| Compound | Space group | Case | Functional | Remark | Result |
|---|---|---|---|---|---|
| orthorhombic In3AsSe3 | Pmn2_1, #31 | electrons in the conduction band | r²SCAN with spin–orbit coupling | The undoped crystal's own electrons and holes change the coefficient by 10 μV/K or more up to 10¹⁸ per cm³ at 900 K, and the second set's often at heavier doping and lower temperature too. Those values hang on the gap, and on giving electrons and holes the same relaxation time. r2SCAN usually makes a gap too narrow. HSE06 gives these bands a gap of 1.01 eV | maximum S²σ/τ at 300 K 1.3 ×10¹⁰ W/(m K² s); maximum S²σ/τ at 600 K 3.5 ×10¹⁰ W/(m K² s); maximum S²σ/τ at 900 K 6.2 ×10¹⁰ W/(m K² s) |
| Ag2CuMnO4 | P2/m | - | r²SCAN+U | - | rms displacement of Ag along the a axis at 298 K 0.118 Å; square root of the b-axis mean-square displacement of Ag at 298 K 0.095 Å; u_rms of Ag along c at 298 K 0.077 Å; rms displacement of Cu along the a axis at 298 K 0.076 Å; square root of the b-axis mean-square displacement of Cu at 298 K 0.069 Å; u_rms of Cu along c at 298 K 0.088 Å |
| BaRu2Ge2 | Fddd | - | r2SCAN meta-GGA | - | TCR at 300 K 0.36 % per K; specific electrical resistance at 77 K 12 μΩ cm; 8 nm wire resistivity at 300 K along the best of three axes 89 μΩ cm; current-weighted electron mean free path at 300 K 8.7 nm; Drude lifetime τ_D at T = 300 K 25 fs; carrier thermal conductivity at 300 K according to the Wiedemann–Franz law 10 W/mK |
| scheelite CaCrO4 | - | - | r2SCAN meta-GGA | - | u_rms of Ca along c at 298 K 0.088 Å; root mean square atomic displacement (Ca, ⊥ c, 298 K) 0.093 Å; u_rms of Cr along c at 298 K 0.081 Å; root mean square atomic displacement (Cr, ⊥ c, 298 K) 0.073 Å; u_rms of O along c at 298 K 0.103 Å; root mean square atomic displacement (O, ⊥ c, 298 K) 0.099 Å |
| triclinic BiCuMo2O8 | P1, #1 | p-type carriers | r²SCAN with spin–orbit coupling | The undoped crystal's own electrons and holes change the coefficient by 10 μV/K or more up to 10¹⁸ per cm³ at 600 K and up to 10²⁰ at 900 K, and the second set's often at heavier doping and lower temperature too. Those values, of which some even have their sign reversed, hang on the gap, and on giving electrons and holes the same relaxation time. r2SCAN usually makes a gap too narrow. HSE06 gives these bands a gap of 1.65 eV; The holes are so heavy that they may hop rather than move in bands, which the calculation assumes | maximum S²σ/τ at 300 K 9.6 ×10¹⁰ W/(m K² s); maximum S²σ/τ at 600 K 11 ×10¹⁰ W/(m K² s); maximum S²σ/τ at 900 K 10 ×10¹⁰ W/(m K² s) |
| AuGaO2 | R-3m | - | r²SCAN with spin–orbit coupling | The undoped crystal's own electrons and holes change the coefficient by 10 μV/K or more up to 10¹⁸ per cm³ at 300 K, up to 10²⁰ at 600 K and up to 10²⁰ at 900 K, and the second set's often at heavier doping and lower temperature too. Those values hang on the gap, and on giving electrons and holes the same relaxation time. r2SCAN usually makes a gap too narrow. HSE06 gives these bands a gap of 0.94 eV | ratio of a-axis electrical conductivity to relaxation time at 300 K without doping 0.081 ×10¹⁸ per Ω m s; ratio of a-axis electrical conductivity to relaxation time at 600 K without doping 1.2 ×10¹⁸ per Ω m s; ratio of a-axis electrical conductivity to relaxation time at 900 K without doping 3.8 ×10¹⁸ per Ω m s; undoped electrical conductivity over relaxation time along the c axis at 300 K 0.066 ×10¹⁸ per Ω m s; undoped electrical conductivity over relaxation time along the c axis at 600 K 1.1 ×10¹⁸ per Ω m s; undoped electrical conductivity over relaxation time along the c axis at 900 K 3.7 ×10¹⁸ per Ω m s |
| hexagonal ordered W0.25Mo0.75Se2 | P-6m2, #187 | - | r²SCAN+rVV10 | - | vibrational free energy at 50 K 37 meV/atom; vibrational free energy at 100 K 34 meV/atom; vibrational free energy at 200 K 19 meV/atom; vibrational free energy at 298 K -6 meV/atom; vibrational free energy at 600 K -126 meV/atom; vibrational free energy at 1000 K -345 meV/atom |
| cubic MnIr3 | Pm-3m, #221 | - | r2SCAN meta-GGA | - | orientation-averaged linear CTE (1000 K) 9.0 ×10⁻⁶ K⁻¹; orientation-averaged linear CTE (1300 K) 9.1 ×10⁻⁶ K⁻¹ |